| crystal | symmetry | system | method | remark | N(E) within ~0.2 eV of E<sub>F</sub> [states/eV per atom] |
|---|---|---|---|---|---|
| Pt5Cu | P4/mmm | (110) surface, 7.8 Å film | r2SCAN+SOC | doubtful | 1.229 |
| NbVSb<sub>4</sub>(0 1 0) surface | Cm, monoclinic | 7.2 Å film | HSE06 | - | 0.353 |